Computed values

La2SnO5 in Pbam, electrons
functional: HSE06 + SOC
thermopower S with 1e+18 carriers/cm³ at 300 K: -379 μV/K
thermopower S with 1e+19 carriers/cm³ at 300 K: -191 μV/K
thermopower S with 1e+20 carriers/cm³ at 300 K: -60 μV/K

AlF3 in #127, hole carriers
functional: r2SCAN + SOC
thermopower S with 1e+18 carriers/cm³ at 300 K: 757 μV/K
thermopower S with 1e+19 carriers/cm³ at 300 K: 559 μV/K
thermopower S with 1e+20 carriers/cm³ at 300 K: 361 μV/K
thermopower S with 1e+21 carriers/cm³ at 300 K: 167 μV/K

Sn2CaO4 in #74, hole carriers
functional: r2SCAN + SOC
thermopower S with 1e+18 carriers/cm³ at 300 K: 545 μV/K
thermopower S with 1e+19 carriers/cm³ at 300 K: 349 μV/K
thermopower S with 1e+20 carriers/cm³ at 300 K: 168 μV/K
thermopower S with 1e+21 carriers/cm³ at 300 K: 56 μV/K

Pb2Bi2Se5 in P-3m1, holes
functional: HSE06 + SOC
thermopower S with 1e+18 carriers/cm³ at 300 K: 369 μV/K
thermopower S with 1e+19 carriers/cm³ at 300 K: 216 μV/K
thermopower S with 1e+20 carriers/cm³ at 300 K: 154 μV/K
thermopower S with 1e+21 carriers/cm³ at 300 K: 57 μV/K